compound  symmetry  case  method  remark  result
Cr2Se2Te  -  free-standing 2D crystal  DFT-LDA  -  magnetic moment 1.20 μB per atom
WSeTe  -  sheet, two layers, parallel, Se over W  optB86b-vdW  -  calculated band gap 0.94 eV
trigonal LiAgGa2O4  P3m1  SL with (m, n) = (1, 1)  DFT (PBEsol)  -  formation energy -1.45 eV per atom
hexagonal HfNbN2  P-6m2  -  r2SCAN meta-GGA  -  density of states within about 0.4 eV of the Fermi level 0.352 states/eV per atom
InGaTe2  -  sheet, two layers, parallel, Te over a hollow  r²SCAN+D3(BJ)  -  lattice constant a 4.184 Å; mean distance to the nearest neighbour 2.684 Å; height between the outermost atoms 14.01 Å; spacing of the two layers' centres 8.741 Å
tin(IV) selenide  -  free-standing 2D crystal  HSE06@PBE  -  ionization energy 6.46 eV
Sr2ZrTiO6  P4/mmm  1 + 1 superlattice  DFT (PBEsol)  doubtful  electron effective mass 0.66 electron masses
indium(II) selenide  -  free-standing 2D crystal, bilayer, 180° twist, Se above a hollow site  HSEsol  -  ionization energy 6.09 eV
monoclinic Ti4CoNiCu2  P21/m  SL with (m, n) = (2, 2)  DFT (PBE)  -  volume 14.0 Å³ per atom
monoclinic YScAlN3  P2/c  SL with (m, n) = (2, 2)  DFT (PBEsol)  doubtful: the gap is so narrow that the bands may be inverted  hole mass (harmonic mean over directions) 0.396 m_e
trigonal ordered InSb0.5As0.5  P3m1  SL with (m, n) = (1, 1)  DFT (PBE)  -  density 5.358 g/cm³; mean distance to the nearest neighbour 2.734 Å; lattice constant a 4.525 Å; lattice constant c 7.449 Å; mean distance from Sb to its 4 nearest neighbours 2.833 Å; mean distance from As to its 4 nearest neighbours 2.727 Å
tetragonal Mn2FeCoPt2Ni2  P4mm  SL with (m, n) = (1, 1)  DFT (PBE)  -  magnetic moment 1.68 μB per atom
orthorhombic Cd2Mg2SeTe3  Pmm2  -  DFT (PBE)  -  hole mass (harmonic mean over directions) 0.303 m_e
LuTlPI  -  free-standing 2D crystal, bilayer, 0° twist, Tl atop I  vdW-DF-cx  -  calculated band gap 1.29 eV
cubic scandium orthoaluminate  Pm-3m  -  r2SCAN meta-GGA  -  hole mass (harmonic mean over directions) 0.657 m_e
MoSSe  -  sheet, two layers, turned 180°, Se over S  DFT (PBE)  doubtful  ionization energy 6.01 eV
ordered In0.5Ga0.5Se  -  free-standing 2D crystal  r²SCAN+D3(BJ)  doubtful: it includes the strain energy of another functional's geometry  formation energy -0.59 eV per atom
CdCl2  -  sheet, two layers, parallel, Cl over Cl  DFT-LDA  -  calculated band gap 3.51 eV
tetragonal ordered MgSe0.5S0.5  P4/mmm  SL with (m, n) = (3, 3)  DFT (PBEsol)  -  volume 18.8 Å³ per atom
Zn4TeSeS2  Pm  2 + 2 superlattice  r2SCAN meta-GGA  -  calculated band gap 1.48 eV
trigonal ordered Cd0.5Zn0.5S  P3m1  -  HSE06 hybrid DFT  -  calculated band gap 2.60 eV
BiSbSe2Te  -  free-standing 2D crystal  r²SCAN+D3(BJ)  -  ionization energy 5.76 eV
trigonal ZnCdHg2S4  P3m1  SL with (m, n) = (2, 2)  DFT (PBEsol)  -  formation energy -0.45 eV per atom
monoclinic TiPdPtNiSi4  Pm  SL with (m, n) = (2, 2)  DFT (PBE)  doubtful: the average over energy may be far from the value at the Fermi level itself, and can even change the other way  density of states within about 0.4 eV of the Fermi level 0.562 states/eV per atom
rhombohedral GaScAs2  R3m  -  DFT (PBE)  -  electron effective mass 0.08 electron masses
Sb2Se2Te  -  free-standing 2D crystal, bilayer, 0° twist, Se atop Se  DFT-LDA  -  electron affinity 4.87 eV
trigonal ordered Hf1.5Zr1.5O  P312  SL with (m, n) = (2, 2)  SevenNet-l3i5 (machine-learned potential)  -  volume 17.9 Å³ per atom
monoclinic ordered Hf0.5Zr0.5C  C2/m  -  DFT (PBEsol)  -  formation energy -0.98 eV per atom
monoclinic ordered ZnS0.75Se0.25  Cm  -  GLLB-SC  -  hole mass (harmonic mean over directions) 0.402 m_e
BiInSeTe2  -  sheet  PBEsol+D3  doubtful  electron affinity 4.89 eV
triclinic Pt3PdSi2Ge2  P1  SL with (m, n) = (2, 2)  DFT (PBE)  doubtful: it includes the strain energy of another functional's geometry  formation energy -0.55 eV per atom
tetragonal CdZnSeS  P-4m2  SL with (m, n) = (2, 2)  DFT (PBEsol)  -  electron effective mass 0.11 electron masses